A C atom (bonded to 3 H and N; one of 3 alike) of intact adsorbed NMe3 on bare monoclinic HfO2(-111) (coverage 0.76 per nm²) was studied in r2SCAN ΔSCF on r2SCAN+rVV10 geometries (remark: its lab check passed, but had no case like this), where its binding energy Eb of the carbon 1s level with respect to the vacuum level of the surface without adsorbates (calibrated to one measured line) equals 291.26 eV. Within PBEsol ΔSCF on r2SCAN+rVV10 geometries, a C atom (in C11H24HfN3; bonded to 3 H and N; one of 6 alike) of reacted HfCp(NMe2)3 (turned into C11H24HfN3 (with H from the slab, on O)) on OH- and H-passivated Ge(100)-2×1 (one of each per dimer, OH lining one side of the row and H the other) (adsorbate coverage of 0.78 per nm²) (remark: its lab check passed, but had no case like this; other products may be lower) is found to have a binding energy Eb of the carbon 1s level with respect to the vacuum level of the surface without adsorbates (calibrated to one measured line) of 290.03 eV. A C atom (bonded to 2 H and C, and to Al of the surface; one of 2 alike) of intact adsorbed C2H4 on clean Al(111) (adsorbate coverage of 0.91 per nm²) was studied in RPBE ΔSCF on r2SCAN+rVV10 geometries (remark: its lab check passed, but had no case like this), where its C 1s BE (vs. EF, one-point calibration to experiment) equals 283.11 eV. Within RPBE ΔSCF on r2SCAN+rVV10 geometries, a C atom (in C3H11AlN; bonded to 3 H and N; one of 3 alike) of reacted AlH3(NMe3) (split into C3H11AlN (on Mo) and H (on Mo)) on clean Mo(110) (adsorbate coverage of 0.89 per nm²) (remark: its lab check passed, but had no case like this; other products may be lower; the hole is probably overscreened in this small cell; a charge-transfer final state, so the main line may lie higher) is found to have a C 1s BE (vs. EF, one-point calibration to experiment) of 287.44 eV. Within HSE06 ΔSCF on r2SCAN+rVV10 geometries, a C atom (in a molecule with no bond to the surface; bonded to 2 N) of intact adsorbed 1,3-dimethylimidazol-2-ylidene on Si(100)-(2×1), with one OH and one H on each dimer, and every OH on the same side of the row (coverage 0.85 per nm²) (remark: the surface is metastable, as it has a lower form; at best metastable, as a reacted form is lower; less sure, as electrons probably drifted into a level that the hole pulls down) is found to have a binding energy Eb of the carbon 1s level with respect to the vacuum level of the surface without adsorbates (calibrated to one measured line) of 290.59 eV. A C atom (in C6H10; bonded to 2 C, and to C of the surface) of reacted 3-hexyne (turned into C7H13 (with CH3 from the slab, on Si)) on amorphous SiO2 with 2.1 OSiMe3 and 2.1 OH per nm² (coverage 0.69 per nm²) was studied in PBEsol ΔSCF on r2SCAN+rVV10 geometries (remark: its lab check passed, but had no case like this; one small patch, and a learned potential made the glass; the surface is metastable, as it has a lower form; other products may be lower), where its binding energy Eb of the carbon 1s level with respect to the vacuum level of the surface without adsorbates (calibrated to one measured line) equals 289.30 eV. Within PBEsol ΔSCF on r2SCAN+rVV10 geometries, a C atom (in C5MoO5; bonded to O and Mo) of reacted Mo(CO)6 (split into C5MoO5 (on Pd) and CO (on Pd)) on clean Pd(111) (adsorbate coverage of 0.95 per nm²) (remark: its lab check passed, but had no case like this; other products may be lower; a charge-transfer final state, so the main line may lie higher) is found to have a C 1s BE (vs. EF, one-point calibration to experiment) of 285.60 eV. A C atom (in C4H9Si; bonded to 3 H and Si) of reacted SiMe4 (split into C4H9Si (on Si) and 3 × H (on N)) on beta-Si₃N₄ (0001) (clean surface) (adsorbate coverage of 0.67 per nm²) was studied in HSE06 ΔSCF on r2SCAN+rVV10 geometries (remark: its lab check passed, but had no case like this; the surface is metastable, as it has a lower form; other products may be lower), where its binding energy Eb of the carbon 1s level with respect to the vacuum level of the surface without adsorbates (calibrated to one measured line) equals 289.83 eV.